{"compound": "SnBiInTe4", "space_group": "R3m", "system": "two-dimensional crystal, 2-layer slab", "method": "LDA", "remark": "doubtful", "IP [eV]": 4.78}
{"compound": "bismuth oxyselenide (Bi2O2Se)", "space_group": "I4/mmm", "system": "(100) slab, 7.7 Å thick film", "measured": "Bi2O2Se (I4/mmm): ionisation energy = 5.1 eV (n-type, valence band level)", "method": "GGA-PBEsol", "IP [eV]": 4.90}